HfTiO4 (P-421m), neutral Li interstitial, 24-atom cell, from the pure elements / TPSS (remark: doubtful: it includes the strain energy of another functional's geometry) / E_f: -1.18 eV
V3Co2NiSi3 (vanadium cobalt nickel silicide) (P3m1, no. 156), neutral Si vacancy (next to 1 Co and 3 Ni), relative to the pure elements, supercell of 36 atoms / PET-OMat-S (machine-learned potential) / E_f: 3.75 eV
rock-salt AgBr (Fm-3m), neutral Ag vacancy, 32-atom cell, Ag-rich / PET-OMat-S+D3(BJ) (machine-learned potential) / E_f: 0.09 eV
TiNb2TaSi4 (titanium niobium tantalum silicide) (Pmm2, no. 25), neutral Si-on-Ti antisite defect, relative to the pure elements, supercell of 32 atoms / PBE (remark: doubtful: it includes the strain energy of another functional's geometry) / E_f: 1.90 eV
face-centered cubic Ru, neutral vacancy, relative to the pure elements, supercell of 27 atoms / PET-OMAD-S (machine-learned potential) / E_f: 2.72 eV
Sc4Y3N7 (scandium yttrium nitride) (C2/m, no. 12), neutral F in an interstitial position, relative to the pure elements, supercell of 42 atoms / r²SCAN+rVV10 / E_f: -0.69 eV
Ge3Br2I4 (P-3m1, no. 164), neutral I vacancy (site 1 of 2), relative to the pure elements, supercell of 36 atoms / MACE-MPA-0 (machine-learned potential) (remark: doubtful: it includes the strain energy of another functional's geometry) / E_f: 1.80 eV
AlIn3SbAs3 (R3m, no. 160), neutral As-on-In antisite defect, relative to the pure elements, supercell of 32 atoms / PBEsol / E_f: 1.34 eV